DFT results

LaPtI, Te-on-I substitution (TeI) in a sheet, substituted fraction x = 1/8 by DFT-LDA (remark: doubtful: the moment doesn't fit the electron count, so bands are partly filled on this k-mesh) → cell spin magnetic moment 0.696 Bohr magnetons, maximum atom-resolved spin moment 0.032 Bohr magnetons
NaLiZnTe$_2$ [P3m1], Hg-on-Na substitution (HgNa), substituted fraction x = 1/9 by r²SCAN+D4 (remark: doubtful: the moment doesn't fit the electron count, so bands are partly filled on this k-mesh) → cell spin magnetic moment 0.500 Bohr magnetons, maximum atom-resolved spin moment 0.158 Bohr magnetons